Calculated properties

Within PET-OMat-S (machine-learned potential), a (11-20)-oriented FeNiSi4 surface in R-3m, rhombohedral (slab thickness = 7.6 Å) is found to have a surface energy of 1.48 J/m². a (100)-oriented beta-Ga2O3 surface in C2/m, monoclinic (slab thickness = 18.2 Å) was studied in PBE, where its surface energy equals 0.47 J/m². a (100)-oriented MnP-type VAs surface (slab thickness = 11.7 Å) was studied in PBEsol (remark: doubtful: it includes the strain energy of another functional's geometry), where its surface energy equals 2.48 J/m². a (100)-oriented rutile TiO2 surface in P42/mnm, tetragonal (slab thickness = 9.2 Å) was studied in optB86b-vdW (remark: doubtful: it includes the strain energy of another functional's geometry), where its surface energy equals 1.04 J/m². In the lab, TiO2 (rutile, P42/mnm) shows a mean surface energy of 2.2 J/m² (surface enthalpy). Within MACE-MPA-0 (machine-learned potential), the (110) surface of orthorhombic tridymite (SiO2) in C2221, orthorhombic (slab thickness = 8.8 Å) is found to have a surface energy of 1.53 J/m². Experiment gives SiO2 (phase not stated) a mean surface energy of 0.307 J/m² (silica). Within PET-MAD-S 1.6 (machine-learned potential), a (001)-oriented NaTl surface in Fd-3m, cubic (slab thickness = 3.7 Å) is found to have a surface energy of 0.38 J/m². Within SevenNet-l3i5 (machine-learned potential), a (010)-oriented LaBO3 surface in Pnma, orthorhombic (slab thickness = 5.1 Å) is found to have a surface energy of 1.08 J/m². Within PBE+D4, a (001)-oriented anticotunnite Na2S surface (slab thickness = 8.3 Å) (remark: doubtful: it includes the strain energy of another functional's geometry) is found to have a surface energy of 0.44 J/m². Within vdW-DF-cx, a (110)-oriented SnSi2 surface in I4/mmm, tetragonal (slab thickness = 9.4 Å) is found to have a surface energy of 0.80 J/m². a (110)-oriented RhCoAl2 surface in P4/mmm, tetragonal (slab thickness = 8.3 Å) was studied in PBE, where its surface energy equals 1.97 J/m². The (0001) surface of heazlewoodite (Ni3S2) (slab thickness = 7.0 Å) was studied in PBEsol, where its surface energy equals 1.54 J/m². a (001)-oriented PbWS4 surface in I41/a, tetragonal (slab thickness = 3.9 Å) was studied in PBEsol, where its surface energy equals 0.15 J/m². Within r²SCAN, a (001)-oriented CaMoO4 surface in I41/a, tetragonal (slab thickness = 13.8 Å) is found to have a surface energy of 0.56 J/m². Within LDA, the (10-10) surface of NiAs-type MgTe in P63/mmc (7.2 Å film) is found to have a surface energy of 0.56 J/m². The (110) surface of Co3Fe2Ni in Pmm2 (6.0 Å film) was studied in MEAM (force field), where its surface energy equals 1.98 J/m². The (001) surface of PtCu2Al2 in C2/m (17.8 Å film) was studied in EAM (force field), where its surface energy equals 1.70 J/m².